Calculated properties

Task: estimate the r2SCAN result for CdAuPr (P-62m).
Answer: G-modulus 24 GPa and Young's modulus E 66 GPa

Q: What does r2SCAN give for IrFe3Zr2 (R-3m)?
A: The atomic volume is 16 Å^3/atom.

Task: estimate the r2SCAN result for the (110) NbRbS3 surface (Cmc2_1).
Answer: surface energy 0.1 J/m²

Task: estimate the r2SCAN result for Cd8Se7S (F-43m).
Answer: electron band mass 0.11 m_0

Q: What does r²SCAN+U give for MgNi4O8 (R-3m) (temperature: 300)?
A: The relative weight of four-phonon processes in the scattering of heat-conducting phonons at 300 K (r2SCAN+U Boltzmann transport) is 3.0 % and the Λ_50 (r2SCAN+U phonon BTE, 300 K) is 97.5 nm.

Q: What does r2SCAN give for Ti2TcCo (Fm-3m)?
A: The net spin moment is 0.0 μB per atom.

Q: What does HSE06 give for BeZnSe2 (I-42d) (remark: with a line 71% as strong at 121 cm⁻¹)?
A: The frequency of the most intense Raman mode above 50 cm⁻¹ calculated with HSE06 is 189 cm⁻¹.

Q: What does r2SCAN give for Th3UN6 (R-3)?
A: The atomic volume is 17 Å^3/atom.

Task: estimate the r2SCAN result for tetragonal CsN3.
Answer: E_f -0.2 eV atom⁻¹
Experimentally, CsN3 (I4/mcm) has a formation enthalpy of -10 kJ/mol.

Q: What does r2SCAN give for ZnHf2Sb3 (P-4m2)?
A: The calculated E_g is 0.0 eV.

Q: What does r²SCAN+U give for defect spinel Ti3Zn2O8?
A: The net spin moment is 0.0 μB per atom.

Q: What does linear response in PBEsol give for ThGeSe (I4/mmm)?
A: The electron-phonon coupling strength is 0.46.

Task: estimate the r2SCAN result for ordered AgIn0.5Ga0.5Se2 (I-4).
Answer: net spin moment 0.0 μB per atom

Q: What does AMSET, without screening, in r²SCAN with spin-orbit coupling give for HfPbS3 (Pnma) (temperature: 300, carriers: electrons, doping: 19)?
A: The electron mobility at 300 K (AMSET) is 20 cm2/V·s, the S (AMSET, n_e = 10¹⁹ cm⁻³, T = 300 K) is -321 uV/K and the AMSET power factor at 300 K and optimal electron doping is 5.9 μW/(cm K²).

Task: estimate the HSE06 result for delafossite CuYO2 (R-3m).
Answer: phonon mean free path at 50% cumulative lattice thermal conductivity at 300 K (BTE, HSE06) 188.6 nm and Γ_4ph/Γ_total of heat-carrying modes (300 K, BTE, HSE06) 8.6 %

Q: What does phonons alone in r²SCAN, at 300 K give for Rh3Rb2Te6 (C2/m)?
A: The electron λ_mfp (300 K, r2SCAN) is 2.0 nm.

Task: estimate the r²SCAN+rVV10, for one domain at 0 K result for MnCa4S5 (I-4).
Answer: unsigned longitudinal piezoelectric modulus d in the c direction 0.0 pC/N

Task: estimate the r2SCAN result for Fe4CoAl2 (I4/mmm).
Answer: density 6.71 g/cm3, decomposition energy ΔE_d (compound minus competing phases) 59 meV atom⁻¹, cohesive energy (E_coh) 4.58 eV atom⁻¹ and Fermi-level density of states 0.58 per eV per atom

Q: What does r2SCAN give for GaOF (P4_12_12)?
A: The net spin moment is 0.0 μB per atom.

Q: What does Boltzmann equation in PET-MAD, on a structure that the potential relaxed and DFT didn't give for pyrochlore Sn2Lu2O7 (temperature: 300)?
A: The ratio of coherences' conductivity κ_C to total lattice thermal conductivity at 300 K (Boltzmann equation, machine-learned force field) is 16.72 %, the relative contribution of four-phonon processes to the scattering of heat-carrying modes at 300 K, from the Boltzmann transport equation with a machine-learned potential is 14.8 %, the phonon mean-free-path at a normalised accumulated thermal conductivity of 0.5 at 300 K (Peierls–Boltzmann equation, ML interatomic potential) is 20.9 nm, the κ_lat (a axis, 300 K, MLIP-BTE) is 3.25 W/m-K, the bb component of the lattice thermal conductivity tensor at 300 K (BTE with MLIP force constants) is 3.25 W/m-K and the κ_ph ∥ c (300 K, BTE, ML potential) is 3.25 W/m-K.

Q: What does r2SCAN give for infinite-layer CuBaO2?
A: The E_f is -1.8 eV atom⁻¹.

Q: What does r²SCAN+DMFT at 600 K with a fixed double counting give for Co3MnB4 (Pm) (remark: with mostly assumed scattering)?
A: The paramagnetic DMFT electronic thermal conductivity at 600 K is 9.4 W/m-K.

Task: estimate the r²SCAN0 result for Ba4ZrO6 (R-3c).
Answer: static dielectric constant κ 24

Task: estimate the r2SCAN result for Ti2CrSe4 (C2/m).
Answer: maximum local magnetic moment 3.44 μB, saturation magnetization 0.49 T and absolute value of the spin polarization at E_F 88 %

Q: What does r2SCAN give for the (332) surface of Mg2Au (I4/mcm)?
A: The workfunction is 3.8 eV.

Task: estimate the r2SCAN result for AlSc3C4 (Immm).
Answer: electrical resistivity due to phonon scattering at 300 K in the direction of highest conductivity (r²SCAN plus any spin-orbit coupling correction) 20.27 micro-ohm cm

Task: estimate the vdW-DF3-opt2 result for Ge2Se3 (R-3m).
Answer: atomic volume 22 Å^3/atom

Task: estimate the r²SCAN+rVV10 result for TaSe4 (C2/c).
Answer: bulk modulus B 33 GPa

Q: What does r²SCAN, for the best-conducting or the mean polarisation give for ZnPt5Mn2 (P4/mmm) (remark: above a zero of ε1 at 1.11 eV that is too damped to count)?
A: The energy ħω_pl of the lowest plasma resonance (highest-conductivity or mean polarisation) is 21.95 eV.

Task: estimate the r²SCAN+rVV10 result for Al2Ba3Ge3 (Cmcm).
Answer: calculated E_g 0.0 eV

Task: estimate the r²SCAN+rVV10 result for Ba5SbI4 (I4/m).
Answer: ω_p,a 3.35 eV, b-axis plasma energy ħω_p 3.35 eV, intraband plasma frequency for c-axis polarisation 3.92 eV and intraband plasma frequency maximised over crystal directions 3.92 eV

Task: estimate the r2SCAN result for filled Re3B-type V3PN.
Answer: E_f -1.1 eV atom⁻¹